Calculated properties

With MACE-MPA-0 (machine-learned potential), we obtain for In₄NPSb₂ (space group No. 160) (+3% biaxial strain parallel to (0001)) an E(ε) − E(0) of 12.78 meV atom⁻¹ and a direction-averaged in-plane stress σ_ip (positive for tension) of 2.408 GPa.
Calculations on K₂TaAlO₆ (space group No. 225) with HISS yield an average volume per atom of 11.7 Å^3/atom.
With PET-OMat-S (machine-learned potential), we obtain for Na₃PTe₄ (space group No. 31) an average volume per atom of 34.1 Å^3/atom.
With LDA, we obtain for C6BrCl2N3O6 (space group C2) (at 1.5 GPa) (remark: doubtful) an electron effective mass m* of 5.91 m₀.